compound, symmetry, system, functional, remark, result
Ir_Ru defect 1.3 Å beneath the Al-terminated (100) surface of RuAl, -, -, r2SCAN+rVV10 on rescaled rev-vdW-DF2 geometries, "the same calculation in rev-vdW-DF2 missed its lab check on pure metals; reference state: run without spin, though it may be magnetic", segregation energy E_seg with respect to the same type of site at a depth of 4.3 Å (negative if this site is favoured) 0.25 eV
"e + W(CO)4(NH3) → NH3 + W(CO)4+ + 2e (dissociative ionization, gas phase)", -, -, ωB97M-V//ωB97X-D3(BJ), not checked against measurements; far from the other functionals, minimum energy thermochemically required for the reaction at 0 K 9.34 eV
clean Pt(111) compared with amorphous HfO2 with an OH density of 6.7 nm⁻², -, "initial uptake of tetrakis(dimethylamido)hafnium after the inhibitor 3-hexyne (100 Pa; a full layer wherever it stays), under 10 Pa of precursor", transition-state theory on optB88-vdW//r2SCAN+rVV10 (no better than guessing on published processes), "r2SCAN+rVV10 missed its lab check on sticking probabilities; first steps on ideal surfaces, not a film's selectivity; one patch of a glass that a learned potential made; this approach missed its lab check on selectivity; uptake on Pt(111) is rough", orders of magnitude by which uptake on Pt(111) is faster than on HfO2 at 150 °C -15.8; orders of magnitude by which uptake on Pt(111) is faster than on HfO2 at 250 °C -14.7; orders of magnitude by which uptake on Pt(111) is faster than on HfO2 at 350 °C -13.9
"surface reaction SiH2I_ads → SiH2_ads + I_ads on CoSi(100), Co/Si termination", -, -, rev-vdW-DF2, the saddle has no imaginary mode on a rigid slab, "r(Si···I) of the scissile bond in the transition structure 3.29 Å; Q_ads^TS (Bader, net) -0.06 e; ZPE difference between transition state and initial state -0.01 eV"
HfO4Zr, Pc, "H-Al pair (H_i–Al_Hf), polar o-phase, (001) planes stacked Hf/Zr/Hf/Zr, q = -2", r2SCAN meta-GGA, such values missed their lab check, "initial-state ΔBE(O 1s) vs. defect-free crystal (single atom at r = 3.2 Å from defect center) -0.57 eV; O 1s core-electron binding energy shift ΔCEBE referenced to defect-free bulk (initial-state model, mean of 2 atoms at a distance of 3.3 Å from the defect centre) -0.34 eV; initial-state ΔBE(O 1s) vs. defect-free crystal (single atom at r = 3.4 Å from defect center) -0.36 eV; initial-state ΔBE(O 1s) vs. defect-free crystal (single atom at r = 3.6 Å from defect center) -0.21 eV; initial-state ΔBE(O 1s) vs. defect-free crystal (single atom at r = 3.8 Å from defect center) -0.03 eV; initial-state ΔBE(O 1s) vs. defect-free crystal (single atom at r = 4.9 Å from defect center) -0.63 eV"
LaNi, Cmcm, r2SCAN-optimized geometry with lattice parameters a < c < b, r2SCAN meta-GGA, -, G/A (ballistic) across (001) 0.763 ×10¹⁵ S/m²; G/A (ballistic) across (100) 0.625 ×10¹⁵ S/m²; G/A (ballistic) across (010) 0.452 ×10¹⁵ S/m²; G/A (ballistic) across (110) 0.614 ×10¹⁵ S/m²; G/A (ballistic) across (101) 0.722 ×10¹⁵ S/m²; G/A (ballistic) across (011) 0.726 ×10¹⁵ S/m²
a-InGaZnO4 at a low density of 5.24 g/cm³, -, "O atom (bonded to 1 In and 3 Zn; 3.16 Å from the defect) at an O vacancy holding one H (charge +1; as H on metal; the missing O was bonded to 1 In and 2 Zn; nearest metals In at 1.9 Å, Zn at 2.2 Å, Zn at 2.3 Å, Zn at 3.3 Å and In at 4.1 Å)", LAK on r2SCAN geometries, such values missed their lab check; a learned potential made the glass; includes a lasting rearrangement of the glass, electric quadrupole coupling constant C_Q of the O-17 nucleus 2.15 MHz
"water-induced Si–H bond rupture in Si(GeH3)2F–H, a cluster model for SiGe, in aqueous solution", -, "associative mechanism, in pure water, 3 extra water molecules treated explicitly", LC-ωPBE-D3(BJ)/SMD//B3LYP-D4, this method missed its lab check, "relative Gibbs energy of the pre-reactive complex (25 °C, separated reactants as zero) 17.6 kJ/mol; relative Gibbs energy of the intermediate adduct (25 °C, separated reactants taken as zero) 67.2 kJ/mol; G(TS2) − G(separated reactants) for the Si–H bond-breaking and H-transfer step at 25 °C 77.7 kJ/mol; relative free energy of the product complex (PC) at 25 °C, with the sum of the isolated reactants set to zero -62.9 kJ/mol"
an O vacancy with added Cl near the interface of amorphous SiO2 on amorphous InGaZnO4 (model 2), -, 5.7 Å into the amorphous SiO2 from interface 1, HSE06 hybrid DFT, one site in one model; one charge is only metastable; this method missed its lab check, defect level (+1/0) above EV of a-InGaZnO4 3.75 eV
zinc-blende GeSi, F-43m, "substitutional Mn impurity at the Ge site (Mn_Ge), ordered configuration, charge state 0, spin S = 3/2, n_def = 1 × 10²⁰ cm⁻³", HSE06 (partly with r2SCAN force constants) + T-matrix and Boltzmann transport, "the same calculation in r2SCAN missed its lab check; leaves out scattering by the defect's spin or reorientation; rough, as its electronic state depends on the k-points; the real, disordered material conducts heat much less well", mean phonon-defect scattering rate at 0.5 THz (mass perturbation only) 0.00056 ns⁻¹; mean phonon-defect scattering rate at 1 THz (mass perturbation only) 0.0094 ns⁻¹; mean phonon-defect scattering rate at 1.5 THz (mass perturbation only) 0.053 ns⁻¹; mean phonon-defect scattering rate at 2 THz (mass perturbation only) 0.21 ns⁻¹; mean phonon-defect scattering rate at 3 THz (mass perturbation only) 2.8 ns⁻¹; mean phonon-defect scattering rate at 4 THz (mass perturbation only) 7.4 ns⁻¹
gas-phase reaction SiH3OC(CF3)(CHC(CF3)(O)) → SiH2OC(CF3)(CHC(CF3)(O)) + H, -, -, a collision-limit estimate on CCSD(T)//PBE0-D3(BJ) with Lindemann falloff, not checked against measurements, "upper bound on the rate constant as log10(k/s⁻¹), 300 °C, 100 Pa N2 0.2"
W(110) (clean surface), -, "reaction MoOCl4 → MoOCl3* + Cl* at a full inhibitor layer of bis(dimethylamino)dimethylsilane (bound by SiMe2(NMe2)2 → SiC4H12N* + C2H6N*; 1.3 per nm²), 1.48 nm² supercell, gas pressure 10 Pa", transition-state theory on rev-vdW-DF2//r2SCAN+rVV10, "not checked against measurements; from a constrained structure, not a true saddle; other bonds change too; with estimated vibrations", "log10 of the site-normalised net rate (s⁻¹) at 250 °C, parallel reactions not considered 4.2; log10 of the site-normalised net rate (s⁻¹) at 400 °C, parallel reactions not considered 4.1; log10 of the site-normalised net rate (s⁻¹) at 550 °C, parallel reactions not considered 4.1"
4H-CSi, P6_3mc, "vacancy-O pair (V_Si–O_C), hexagonal C site plus cubic (k) Si site, M(q = -1) = 1 μ_B, M(q = -2) = 0 μ_B", DD-r2SCAN + one-dimensional multiphonon theory with HSE06 coupling, "such values missed their lab check badly, and real capture can be far faster", "direct multiphonon electron capture cross-section at 300 K, charge state -1 1.2e-19 cm²"
H2* → 2 H* on SiCl-precovered Mo(321) (5.4 SiCl/nm²), -, surface cell area 1.11 nm², harmonic transition-state theory on r2SCAN+rVV10//rev-vdW-DF2, the same calculation in rev-vdW-DF2 missed its lab check on clean surfaces' barriers; an adsorbed state may be short-lived; the layer is metastable, "common logarithm of the rate constant of the back reaction in s⁻¹ per site, at 300 °C and unit coverages 4.1"
ullmannite-type PdSSb, P2_13, relaxed using the r2SCAN functional, LAK + Boltzmann transport with a constant mean free path, not checked against measurements, "orbital contribution to the transverse MR ratio (3-axis avg., B·λ = 100 T·nm) 1.4 %; orbital contribution to the transverse MR ratio (3-axis avg., B·λ = 1000 T·nm) 78 %; longitudinal orbital MR ratio [ρ(B) − ρ(0)]/ρ(0) at Bℓ = 100 T nm, three-axis mean 0.42 %; longitudinal orbital MR ratio [ρ(B) − ρ(0)]/ρ(0) at Bℓ = 1000 T nm, three-axis mean 13 %"
Pd5Sr, P6/mmm, -, r2SCAN+SOC + Boltzmann transport, the same calculation in r2SCAN missed its lab check, electron-phonon resistivity at 673 K along [100] 55.5 μΩ-cm; phonon-limited electrical resistivity along c at 673 K 42.2 μΩ-cm; direction-averaged phonon-limited resistivity at 673 K 50.2 μΩ-cm
gaseous SeO3⁻, -, "doublet, anion of: selenium trioxide", ωB97X-D3(BJ), -, center–ligand internuclear distance R(Se–O) 1.641 Å; oxygen–selenium–oxygen angle 113 degrees
AuInY, P-62m, relaxed using the r2SCAN functional, r2SCAN meta-GGA, -, G/A (ballistic) across (0001) 0.504 ×10¹⁵ S/m²; G/A (ballistic) across (10-10) 0.150 ×10¹⁵ S/m²; G/A (ballistic) across (11-20) 0.146 ×10¹⁵ S/m²; G/A (ballistic) across (10-11) 0.454 ×10¹⁵ S/m²
fivefold-coordinated site on GaF3(01-12), -, "reaction Ga* + F* + C2H6(g) → Ga(C2H5)* + HF(g) at a top Ga atom (originally bonded to 5 F), 2.01 nm² surface cell", RPBE//r2SCAN+rVV10, not checked against measurements; a state may be metastable, reaction energy of ligand uptake 1.79 eV
"SiF4-adsorbed α-cristobalite SiO2 (101) surface, 4.9 single silanol groups/nm²", -, "molecular adsorption, coverage 0.61 nm⁻²", ωB97M-V//r2SCAN+rVV10, the same calculation in r2SCAN+rVV10 missed its lab check, adsorbate binding energy Eb (more negative = stronger binding) -0.34 eV
clean NiAl(110) surface, -, "surface Ni atom (bonded to 6 Al and 4 Ni, and to O of the adsorbate; 0.2 Å below the adsorbate-free surface's top heavy atom) beside reacted N2O (split into N2 (on Ni) and O (on Al and Ni)), adsorption density 1.08 nm⁻²", PBEsol ΔSCF on r2SCAN+rVV10 geometries, "its lab check passed, but had no case like this; other products may be lower", "EB(Ni 2p3/2) (EF = 0, calibrated to one experimental line) 852.46 eV; Ni 2p3/2 chemical shift referenced to the substrate's own Ni 2p3/2 line -0.41 eV"
hydrolytic Si–N scission by the acid H3O⁺(aq) in a Si(NHSiH3)2(NH2)-NH2 cluster representing silicon nitride, -, "3 extra explicit H2O, [etchant] = 1 M, associative pathway", DLPNO-CCSD(T)/CBS//B3LYP-D4 plus ωB97M-V/SMD solvation, this method missed its lab check; the vibrations don't confirm a saddle; ωB97M-V's Si-N barriers are far below those from measured etch rates, Gibbs energy of activation at 25 °C taken as the largest increase from the reactants or any preceding minimum 23.6 kJ/mol; log10 of the per-bond transition state theory rate in s⁻¹ at 25 °C in 1 M etchant 8.7
gas-phase ion-pair formation e⁻ + Zn(OEt) → Zn⁺ + OEt⁻ + e⁻, -, -, r2SCAN-D4//ωB97X-D3(BJ), not checked against measurements, minimum energy thermochemically required for the reaction at 0 K 9.15 eV
anatase TiO2 with 1 Y for Ti and 1 interstitial H in 16 formula units, -, "lowest arrangement found, stress-free, space group Pm, the ideal anatase cell's axes a ≤ b", r2SCAN+rVV10, not checked against measurements, lattice parameter a 3.795 Å; unit-cell dimension b 3.800 Å; c 9.721 Å; V per formula unit 35.04 Å3; largest departure of a unit-cell angle from 90° 0.4 degrees